Calculated properties

LAK on r2SCAN geometries run on amorphous InGaZnO4 (cooled at 3 K/ps), O atom (bonded to 2 In and 2 Zn; 2.76 Å from the defect) at an O vacancy holding one H (charge +1; as H on metal; the missing O was bonded to 2 In, 1 Ga and 1 Zn; nearest metals In at 2.1 Å, Zn at 2.2 Å, Ga at 2.2 Å, In at 2.8 Å and Ga at 3.3 Å) (remark: such values missed their lab check; a learned potential made the glass; includes a lasting rearrangement of the glass) finished: ¹⁷O quadrupolar coupling constant C_Q = 3.47 MHz